Computed values

| crystal | space group | case | method | remark | result |
|---|---|---|---|---|---|
| bixbyite In2O3 | Ia-3 | C on O's site next to F on O's site, in its lowest form at each charge | HSE06 hybrid DFT | not checked against measurements | variation in defect formation energy with Fermi level at the top of the valence band, charge state +1, isotropic volume change of -1.5% 118 meV; variation in defect formation energy with Fermi level at the top of the valence band, charge state +1, isotropic volume change of +1.5% -122 meV; formation energy shift for q = +1 at EF = EV under -2% in-plane biaxial strain on (001), energetically preferred orientation -164 meV; formation energy shift for q = +1 at EF = EV under +2% in-plane biaxial strain on (001), energetically preferred orientation -358 meV; formation enthalpy change of the defect in charge state +1 with uniaxial loading along [110] to -1% strain, preferred orientation, Fermi energy at the valence-band edge -58 meV; formation enthalpy change of the defect in charge state +1 with uniaxial loading along [110] to +1% strain, preferred orientation, Fermi energy at the valence-band edge -126 meV |
| clean (0001) surface of ruthenium | - | Hf atom (bonded to 4 N, and to 2 Ru of the surface) of intact adsorbed Hf(NEtMe)4, adsorbed at a surface density of 0.63 × 10¹⁴ per cm² | r2SCAN+rVV10 | - | Hf-N bond length (min) 2.09 Å; largest bond length d(Hf–N) 2.17 Å; shortest Hf–Ru bond length to the surface 2.83 Å; length of the longest bond from hafnium to surface ruthenium 2.89 Å; height above the topmost non-hydrogen atom of the adsorbate-free surface 2.5 Å |
| InGaZnO4 (amorphous, quench rate = 3 K/ps) | - | O atom (bonded to 2 In and 1 Ga; to 2 In, 1 Ga and 1 Zn without the defect; 2.75 Å from the defect) at interstitial H (charge -1; as H on metal; nearest metals Zn at 1.6 Å, Zn at 1.8 Å, Ga at 2.8 Å, Ga at 3.0 Å and In at 3.1 Å) | r2SCAN meta-GGA | not checked against measurements; a learned potential made the glass; usually not the lowest form at this charge; without the cell's charged background, about 0.2 eV higher per unit of positive charge; with the core hole its sign may differ | ΔEB(O 1s, initial state) with respect to the pristine-film O average -0.14 eV; O 1s binding energy shift in the initial-state approximation, relative to the same atom without the defect -0.06 eV |
| Ir/o-HfO2/Ir stack in short circuit ((001)-oriented Pca2_1 film, (111)-oriented metal) | - | thickness 8 cation planes, fcc-Ir strained in plane to the ferroelectric, atomically sharp interfaces, monodomain, polarization with respect to the cubic fluorite phase | PBEsol on r2SCAN+rVV10 geometries | the same calculation in HSE06 missed its lab check; the electrode is strained by up to 6.4% | conduction-band offset from the electrode Fermi level (P away from the interface) 2.53 eV; electron SBH at the interface on the head side of the polarization vector 2.58 eV; EF − EV at the interface that the polarisation points away from 1.85 eV; hole barrier Φh at the interface with positive bound polarization charge 1.81 eV |
| diamond cubic silicon | - | Si_i–B_Si center, charge 0, spin 1/2, about Cs symmetry, nucleus: Si with 4 Si at 2.32 to 2.38 Å, 4.58 Å from the atom with the most spin | DD-PBE0 on HSE06 geometries | this charge is never the stable one | N↑ − N↓ in the atom's Voronoi cell 0.035 electrons |
| previously adsorbate-free (110) face of rutile-structure TiO2 in which 2 chlorine atoms take the place of each of 2.6 oxygen atoms per nm² | - | removal of one surface atom as TiCl4(g), 1.15 nm² surface cell | RPBE//r2SCAN+rVV10 | not checked against measurements; a rebuilt layer, which a real surface needn't reach; an upper bound; sensitive to the slab's thickness | E_removal (easiest site found, any ligands from the surface) 0.79 eV |
| β-Si3N4(0001) passivated by 6.0 NH2 and 6.0 NH per nm² | - | etch step (*N)2(*NH)SiF + HF(g) → (*N)(*NH)SiF2 + *NH (HF breaking the Si-N back bond (to *N), with a neighbouring group of the surface as the proton's relay), 1.50 nm² surface cell | ωB97M-V//r2SCAN+rVV10 with a CCSD(T) cluster correction | r2SCAN+rVV10 missed its lab check on barriers | activation energy from the adsorbed state 2.35 eV; apparent activation barrier relative to the separated reactants 1.72 eV; reverse reaction barrier 1.60 eV |
| bare tungsten(110) | - | reaction Hf(NMe2)4 → C8H23HfN4* + H* (by C-H scission; Hf(NMe2)4 = tetrakis(dimethylamido)hafnium) at a full inhibitor layer of CF3COOH (bound by CF3COOH → C2OF3* + O* + ½ H2; 3.4 per nm²), 1.48 nm² supercell, gas pressure 10 Pa | transition-state theory on optB88-vdW//r2SCAN+rVV10 | not checked against measurements; a product has no bond to the surface, and might desorb; assumes that the H is carried off; from a constrained structure, not a true saddle; the adsorbed precursor is ionized, so this holds only at about one per cell; with estimated vibrations | log10 of net reaction events per site per second at 150 °C, disregarding competing reactions 4.1; log10 of net reaction events per site per second at 250 °C, disregarding competing reactions 4.1; log10 of net reaction events per site per second at 350 °C, disregarding competing reactions 4.0 |
| surface reaction SiH3Cl_ads → SiH3_ads + Cl_ads on single-crystal Cu(111) | - | - | rev-vdW-DF2 | - | stretched Si-Cl bond length in the TS geometry (bond breaking) 2.71 Å; imaginary frequency of the transition state (magnitude, rigid slab) 199 cm⁻¹; net QTAIM charge on the adsorbate in the transition state -0.35 e; zero-point energy correction to the forward activation energy -0.01 eV |
| AlMe2(OiPr) adsorbed on Mo(110), with half a layer of O in threefold hollows (2×1) | - | molecularly adsorbed at 0.89 per nm² | vdW-DF2 | at best metastable, as a reacted form is lower in r2SCAN+rVV10 | minimum Al-O distance between adsorbate Al and surface O 1.89 Å |
| proton bound to O at the head-to-tail 90° domain wall on (101) in tetragonal PbTiO3 | - | charge: +1, defect position (nonpolar parent cell): (0.5, 0.5, 0), domain-wall area per defect: 89 Å² | r2SCAN+rVV10 | not checked against measurements; a lower bound | pristine-wall migration barrier for the same area of wall 0.043 eV |
| gas-phase dissociative electron attachment e⁻ + HfI(NMe2)3 → Hf(NMe2)3 + I⁻ | - | - | B2GP-PLYP-D3(BJ)//ωB97X-D3(BJ) | not checked against measurements | thermochemical threshold Eth(0 K) 1.52 eV |